Computed values

Calculations on the reaction SiH2CH3* + H* → SiH2* + CH4(g) (elimination from an adsorbed fragment; the group's CH3 leaves with the other site's H) at two bonded surface atoms (Si-SiH2CH3 and Si-H) on otherwise passivated Si(110):H surface (slab area 1.25 nm² per cell) with transition-state theory on HSE06-D3(BJ)//r2SCAN+rVV10 (remark: not checked against measurements) yield a log10 of the rate constant of crossing the barrier in s⁻¹ (400 °C) of -7.0, a log10 of the rate constant of crossing the barrier in s⁻¹ (600 °C) of -2.3, a log10 of the rate constant of crossing the barrier in s⁻¹ (800 °C) of 0.7 and a log10 of the rate constant of crossing the barrier in s⁻¹ (1000 °C) of 2.8.